1. wurtzite AlN [P63mc], interstitial Ni, charge +1, 1 unpaired electron, no free-carrier scattering, averaged over directions: PBEsol (partly with r2SCAN force constants) + T-matrix and Boltzmann transport (remark: the same calculation in r2SCAN missed its lab check on dopants that give free carriers; the defect's scattering is probably a little low; leaves out scattering by the defect's spin or reorientation; sensitive to a small gap between the defect's levels) phonon thermal conductivity at room temperature and a defect density of 1 × 10¹⁷ cm⁻³ 311 W/(m K), kL (300 K, defect conc. 1e18 cm⁻³) 297 W/(m K), phononic thermal conductivity at room temperature with 1 × 10¹⁹ defects per cubic centimetre 233 W/(m K), phonon thermal conductivity at room temperature and a defect density of 1 × 10²⁰ cm⁻³ 104 W/(m K), κ_lat(300 K) at a defect concentration of 1×10²¹ cm⁻³ 28.2 W/(m K)
2. H-capped Ge(110) (H:Ge = 1:1 in the top layer) carrying 1.5 adsorbed O per nm², 1.36 nm² cell: HSE06//r2SCAN+rVV10 (remark: r2SCAN+rVV10 missed its lab check on level shifts) energy of the highest occupied electronic state in the slab's upper half, with the vacuum level at zero -4.87 eV, LUMO level of the upper half of the slab relative to vacuum -3.45 eV
3. cleavage of the Si–O bond by aqueous H₂F₃⁻ in the Si(OSiH₃)F₂-OSiH₃ cluster model of SiO₂, 3 further explicit waters, etchant at 1 mol/L, associative path: LC-ωPBE-D3(BJ)/SMD//B3LYP-D4 (remark: this method missed its lab check) Gibbs free energy change for forming the third intermediate (adduct) from the isolated reactants at 25 °C 6.3 kJ/mol
4. amorphous ternary oxide containing indium and zinc in a mole ratio of 5 to 1, O atom (bonded to 3 In; to 4 In without the defect; 2.29 Å from the defect) at an O vacancy (charge +2; the missing O was bonded to 4 In; nearest metals In at 2.4 Å, In at 2.4 Å, In at 2.6 Å, In at 2.7 Å and In at 3.6 Å): LAK on r2SCAN geometries (remark: such values missed their lab check; a learned potential made the glass) nuclear quadrupole coupling constant C_Q of ¹⁷O 5.49 MHz
5. ZrC [Fm-3m], in shear on (110) along [1-10], other stresses relaxed: PBEsol (remark: past the first instability in r2SCAN) true shear stress at a shear strain of 14% 23.7 GPa, true shear stress at a shear strain of 17.5% 27.4 GPa, true shear stress at a shear strain of 21% 30.0 GPa, true shear stress at a shear strain of 24.5% 31.4 GPa, true shear stress at a shear strain of 28% 31.8 GPa, true shear stress at a shear strain of 31.5% 30.9 GPa
6. amorphous phase of In-Ga-Zn-O with 1:3:6 cation stoichiometry, O atom (bonded to 1 In, 1 Ga and 2 Zn; 2.34 Å from the defect) at an O vacancy holding one H (charge +1; as H on metal; the missing O was bonded to 1 Ga and 3 Zn; nearest metals Zn at 1.6 Å, Ga at 2.3 Å, Zn at 2.5 Å, Ga at 3.0 Å and Zn at 3.2 Å): HSE06 on r2SCAN geometries (remark: such values missed their lab check; a learned potential made the glass; the sign means little, as η is near 1) nuclear quadrupole coupling constant C_Q of ¹⁷O -2.45 MHz
7. cubic GaAs, antisite arsenic on the gallium sublattice adjacent to gallium-site boron, charge +2, Cs symmetry, local vibrational mode: the 2nd highest of 3: HSE06 at r2SCAN's lattice vibrational wavenumber in the harmonic approximation using a cell with 64 sites and a single k point 525 1/cm
8. Se-substituted AlP (F-43m, 3.12% Se occupancy on the P site, 7.6×10²⁰ cm⁻³), periodic array of neutral dopants, at the undoped r2SCAN lattice, no spin-orbit coupling: HSE06 on r2SCAN geometries (remark: this method missed its lab check) calculated doping-induced band gap change between the host-like band edges -0.011 eV
9. the reaction Ru(dmbd)(CO)2* → Ru(dmbd)(CO)* + CO* on Ru(10-15), dmbd: 2,3-dimethylbutadiene: harmonic transition-state theory on optB88-vdW//rev-vdW-DF2 (remark: the same calculation in rev-vdW-DF2 missed its lab check on barriers; a bond is so stretched that an adsorbate may be little more than its pieces; the path may not begin at the reactant's pose; no saddle, as the path falls straight to the products) log₁₀ of the forward rate constant kf (s⁻¹) at 200 °C 12.3, log₁₀ of the forward rate constant kf (s⁻¹) at 300 °C 12.3, log₁₀ of the forward rate constant kf (s⁻¹) at 400 °C 12.4
10. transfer of one hydrogen atom from CH₃CH(CH₃)OH* to the surface, leaving CH₃CH(CH₂)OH*, on Mo(110) initially covered with 2.3 Cp rings/nm², 1.75 nm² cell: harmonic transition-state theory on rev-vdW-DF2 (remark: this method missed its lab check on clean surfaces' barriers; any barrier to entering the layer is left out; may be too fast, as any rise to the separated fragments isn't counted) log10(reaction probability per collision from the gas) at 300 °C, site blocking by the layer ignored -3.1
11. single Re atom on unsupported 1H-phase WS₂ monolayer with one substitutional O at an upper-face S site: HSE06+rVV10 on r2SCAN+rVV10 geometries (remark: the same calculation in r2SCAN+rVV10 missed its lab check; a lower state that displaces an atom of the sheet isn't counted) binding energy at the most stable site, relative to the free atom (positive = bound) 2.17 eV, most favorable site energy, adatom on the perfect sheet as reference -1.34 eV
12. α-cristobalite SiO₂(101) surface with 4.9 single silanol groups per nm², band of the Si-O stretch of O bonded to Ru and Si (mixed with the motion of the slab's own bonds; one mode per cell) at the reacting site after the step O-H* + Ru(EtCp)(dmpd) → O-Ru(dmpd)* + EtCpH (dmpd = 2,4-dimethylpentadienyl), 1.6 nm² cell: PBEsol (remark: such values missed their lab check in r2SCAN+rVV10; the product may have lower forms) harm. freq. 1054 1/cm
13. adsorbed CH₃C(CH₂)OH on W(110): detailed balance with unit sticking on optB88-vdW//rev-vdW-DF2 (remark: the same calculation in rev-vdW-DF2 missed its lab check on binding energies) desorption rate constant at 200 °C, log10(k/s⁻¹) -2.3, desorption rate constant at 300 °C, log10(k/s⁻¹) 1.3, desorption rate constant at 400 °C, log10(k/s⁻¹) 3.8
14. Si(001)-(2×1) surface terminated with hydrogen except at the reaction site, band of the antisymmetric deformation of GeH3 bonded to Sn (mixed with the antisymmetric deformation of GeH3 bonded to Si; 2 modes per cell) at the reacting site after the step Ge2H6(g) → GeH3* + GeH3* (at the two atoms of one dimer (bare Si and bare Sn)), 2.4 nm² cell: PBEsol (remark: not checked against measurements; the product may have lower forms) infrared band strength per cell for out-of-plane polarisation 2.1 km/mol
15. amorphous ternary oxide containing indium and zinc in a mole ratio of 1 to 5, In atom (bonded to 5 O; 3.35 Å from the defect) at an O vacancy holding one H (charge +1; as H on metal; the missing O was bonded to 4 Zn; nearest metals Zn at 1.9 Å, Zn at 2.0 Å, Zn at 2.2 Å, Zn at 2.3 Å and Zn at 2.7 Å): r2SCAN (remark: not checked against measurements; a learned potential made the glass; without the cell's charged background, about 0.2 eV higher per unit of positive charge; with the core hole its sign may differ) initial-state chemical shift of the In 1s binding energy from its mean in the defect-free film 0.22 eV, change in the atom's initial-state In 1s binding energy on introducing the defect 0.03 eV
16. adsorbed CHC on Ir(100): rev-vdW-DF2 q_Bader(ads) -0.43 e, ΔΦ upon adsorption (1 adsorbate per 1.19 nm²) -0.25 eV, top harmonic vibrational frequency of the adsorbed species 3080 1/cm
17. Mg solute at the Σ9(221)[1-10] STGB in fcc Rh, substituting for Rh 0.6 Å from the boundary plane, one solute atom per 0.87 nm²: r2SCAN (remark: this method missed its lab check) energy change on moving the solute from a substitutional site in bulk Rh to the segregation site 0.19 eV
18. amorphous In-Ga oxide (In:Ga = 1:1), In atom (bonded to 5 O; 3.10 Å from the defect) at interstitial H (charge +1; as a hydroxyl; nearest metals Ga at 2.5 Å, In at 2.7 Å, In at 2.7 Å, Ga at 2.8 Å and In at 3.1 Å): r2SCAN (remark: not checked against measurements; a learned potential made the glass; without the cell's charged background, about 0.2 eV higher per unit of positive charge; with the core hole its sign may differ) initial-state chemical shift of the In 1s binding energy from its mean in the defect-free film 0.11 eV, change in the atom's initial-state In 1s binding energy on introducing the defect 0.03 eV
19. product complex of the gas-phase ligand exchange V(N(CH3)2)4 + SiH2Cl2 → V(N(CH3)2)3Cl + SiH2ClN(CH3)2, doublet: PBE0-D3(BJ)//ωB97X-D3(BJ) (remark: not checked against measurements) 298 K enthalpy referenced to the isolated reactants -80.7 kJ/mol
20. intermetallic Al₂La [Fd-3m, #227], vacancies created by randomly removing La atoms, 5.9 per 100 lattice sites, or 18% of the La sites: LDA on PBEsol geometries N(EF) 0.53 states/(eV atom)
21. WC [P-6m2], Sb on C's site: r2SCAN (remark: not checked against measurements) solution energy of Sb relative to bulk Sb and diamond 8.96 eV
22. amorphous InGaZnO₄ cooled from the melt at 3 K/ps, Zn atom (bonded to 4 O at 1.85 to 2.14 Å), defect-free, quenched sample 6: HSE06 on r2SCAN geometries (remark: such values missed their lab check; a learned potential made the glass) ⁶⁷Zn NMR quadrupolar coupling parameter C_Q 34.1 MHz
23. amorphous Al2O3 between TaN(001) electrodes with 4.8 more O per nm², added Ta atom (bonded to 6 O at 1.86 to 2.35 Å and 1 N at 2.17 Å; 2.4 Å into the amorphous Al2O3 from the electrode's outer plane) at Ta on Al's site (2.4 Å into the amorphous Al2O3 from the electrode's outer plane) in a stack: r2SCAN (remark: one small model of the interface; the stack has a lower, rebuilt form) Ta Bader charge (ground state) 2.92 e, on-site electron population difference, core-hole state minus ground state, in bands within ~1 eV of EF 0.73
24. gas-phase ion-pair formation e⁻ + S(NEtMe)2 → S(NEtMe)⁻ + NEtMe⁺ (rearranged) + e⁻: ωB97M-V//ωB97X-D3(BJ) (remark: not checked against measurements) thermodynamic threshold energy at 0 K 6.01 eV
25. perovskite-type SrZrO₃ co-doped on the Sr sublattice with 1 La and 1 Na per 8 formula units, lowest arrangement found, stress-free, space group Pm, pseudocubic axes a ≤ b ≤ c, single domain at 0 K and fixed strain: LDA (remark: the same calculation in r2SCAN+rVV10 missed its lab check; the cell is polar, so this may be a frozen ferroelectric's response) Tr(ε_static)/3 33.3, static εr (E ∥ a) 32.9, static dielectric constant along b 33.2, static dielectric constant along c 33.6
26. cleavage by HF₂⁻ with NH₄⁺ of the Si–N bond of Si(OSiH₃)₂(NH₂)–NHSiH₃, a silicon oxynitride cluster, in aqueous medium, 3 further explicit waters, etchant at 1 mol/L, its parts already together, associative path: LC-ωPBE-D3(BJ)/SMD//B3LYP-D4 (remark: this method missed its lab check) G(reactant complex) − G(separated reactants) at 25 °C 21.4 kJ/mol, relative Gibbs energy of TS1 (Si-F formation, 25 °C, separated reactants taken as zero) 28.0 kJ/mol, relative free energy ΔG of the adduct IM1 at 25 °C (separated reactants taken as zero) -22.0 kJ/mol, ΔG_TS2 relative to the free reactants (Si-F bond forming, T = 25 °C) 13.5 kJ/mol, G(INT2, adduct) − G(separated reactants) at 25 °C -18.4 kJ/mol, G(TS3, H transfer) − G(isolated reactants) at 25 °C -21.1 kJ/mol
27. freestanding (001)-oriented Hf₀.₅Zr₀.₅O₂ thin film 6 cation layers thick, cut from the ferroelectric orthorhombic Pca2_1 phase, polar axis c, Hf and Zr in alternate planes, 1×2 cell, with 2 × (OH⁻ added on the positive face and H⁺ added on the negative face), doped with 2 In for Hf and 1 O vacancy per 53 Å² cell, dopants in the outermost cation layer at the polarization's negative face: LDA on r2SCAN+rVV10 geometries (remark: not checked against measurements; includes a lasting rearrangement of the host) dopant solution energy per In atom, bixbyite In₂O₃ consumed and monoclinic HfO₂ released -0.348 eV per In
28. nickel silicide (Ni₃Si) [Pm-3m, #221], vacancy-mediated migration of cobalt, on Ni's site, paired with a vacancy of Ni: PBEsol on r2SCAN geometries transition-state cobalt magnetic moment 0.3 μ_B
29. bixbyite Dy₂O₃, gold at an interstitial site: DD-RSH-CAM (remark: a lower state may be missing; spin-orbit coupling matters here, and is left out; the carriers may be the host's own; less sure for a partly filled d or f shell; an unsure finite-size correction; a charge may not be stable; the host's gap may be too wide; this method missed its lab check) (+5/+4) level relative to the valence band maximum 0.58 eV, (+5/+4) level's depth below the conduction band minimum 6.15 eV
30. amorphous ternary oxide containing indium and zinc in a mole ratio of 2 to 1, In atom (with a share of the trapped electrons; neighbours O at 2.14, 2.16 and 2.16 Å; H at 2.01 Å; nearest metal Zn at 2.76 Å; 1.71 Å from the defect) at an O vacancy holding one H (charge -1; as H on metal; the missing O was bonded to 4 In; nearest metals In at 1.7 Å, In at 2.4 Å, In at 2.5 Å, In at 2.5 Å and Zn at 2.8 Å): r2SCAN (remark: not checked against measurements; a learned potential made the glass; it may ionize in a larger cell; metals trap two of the electrons, and in HSE06 such forms are almost never as stable as charge +1; includes a lasting rearrangement of the glass; without the cell's charged background, about 0.2 eV higher per unit of positive charge; with the core hole its sign may differ) initial-state chemical shift of the In 1s binding energy from its mean in the defect-free film 0.27 eV, change in the atom's initial-state In 1s binding energy on introducing the defect 0.51 eV
31. rock-salt MgO, sodium at an interstitial site, charge +1, no free-carrier scattering, 1e20 defects/cm³: PBEsol (partly with r2SCAN force constants) + T-matrix and Boltzmann transport (remark: the same calculation in r2SCAN missed its lab check on dopants that give free carriers; the defect's scattering is probably a little low; may not be converged in the phonon mesh) κL (300 K, boundary MFP 20 nm) 14.6 W/(m K), κL (300 K, boundary MFP 100 nm) 21.3 W/(m K), κL (300 K, boundary MFP 1000 nm) 27.1 W/(m K)
32. one Br atom on free-standing graphene with a four-atom hole (one C and its three neighbours) whose 6 rim atoms each carry one H, at the transition state for passing through: RPBE-D3(0) on r2SCAN+rVV10 geometries total spin magnetic moment 1 μ_B